First-principles data

| Compound | Symmetry | System | Functional | Remark | Result |
|---|---|---|---|---|---|
| CoPd | - | (11-20)-cut slab, t ≈ 8 Å, outermost Pd atoms replaced with Fe | DFT (PBEsol) | - | ⟨dNN⟩ 2.389 Å; thickness between the outermost atoms 6.302 Å; shortest interatomic distance between a substituted site and the remainder of the film 2.463 Å |
| Lu2AlGaO6 | R3 | - | HSE06 hybrid DFT | - | calculated bandgap energy 5.26 eV |
| MgZrNi2In | Cmmm | - | DFT-LDA | - | average DOS within approximately ±0.4 eV of the Fermi level 0.595 states/eV per atom |
| hexagonal NbSi2(0001) | - | slab thickness = 17.5 Å | DFT (PBEsol) | - | average DOS within approximately ±0.2 eV of the Fermi level 0.602 states/eV per atom |
| CuNi3Sn2 | - | (001)-cut slab, thickness ≈ 13 Å, indexed as {001} in the underlying tetragonal cell, Al substituted for the outermost Sn | DFT (PBE) | - | average DOS within approximately ±0.2 eV of the Fermi level 0.540 states/eV per atom |
| GaAl5N6 | P31m, no. 157 | neutral Ga-on-N antisite (GaN) (site 1 of 3), vs. pure elements, 36 atoms/cell | SevenNet-0 (machine-learned potential) | - | formation energy E_f 8.98 eV |
| MnPt3 | - | (111)-cut slab, t ≈ 9 Å, outermost Mn atoms replaced with Nb | DFT (PBEsol) | - | ⟨dNN⟩ 2.679 Å; thickness between the outermost atoms 6.822 Å; shortest interatomic distance between a substituted site and the remainder of the film 2.678 Å |
| Sr2ZrTiO6 | I4/m, no. 87 | - | MACE-MPA-0 (machine-learned potential) | - | average volume per atom 13.3 Å^3/atom |
| Ga3PAs2 | Pmn21, no. 31 | - | DFT (PBEsol) | - | average volume per atom 21.8 Å^3/atom |
| MoPt2Si3 | Pmc21, no. 26 | neutral B at an interstitial site (B_i), vs. pure elements, 24 atoms/cell | DFT (PBE) | doubtful: it includes the strain energy of another functional's geometry | formation energy E_f 2.18 eV |
| Li5CdAg6Sn4 | Fmm2, no. 42 | - | DFT (PBE) | - | average distance from Cd to its 12 nearest neighbors 3.032 Å |
| Pt2Pd2AlZn3 | Fmm2, no. 42 | - | DFT (PBEsol) | - | density 12.32 g/cm^3; ⟨dNN⟩ 2.635 Å; lattice constant a 5.664 Å; b lattice parameter 6.928 Å; c 11.35 Å; average distance from Zn to its 12 nearest neighbors 2.711 Å |